Computed values

crystal  case  method  nearest-neighbour distance dNN of As (neighbour: Ca), charge -2 [angstrom]  distance of the As atom from the lattice site, charge -2 [angstrom]
fluorite calcium difluoride  As replacing F  DFT-r2SCAN  2.59  0.90